alpha-TiCl<sub>3</sub>, 2D form, 1-layer-thick film | PBE+D3(BJ) | E<sub>form</sub>: -1.64 eV per atom
Ga<sub>2</sub>AlP<sub>3</sub>(11-20) surface (space group #156), 5.8-Å-thick slab | PBE | electron affinity: 5.07 eV
Pt<sub>3</sub>Ge (space group #12) | LDA (remark: doubtful) | mean density of states in a window of roughly ±0.2 eV centred on E<sub>F</sub>: 0.232 states/eV per atom
ThOS(100) surface (space group #129), 5.9-Å-thick slab | HSE06 | electron affinity: 2.37 eV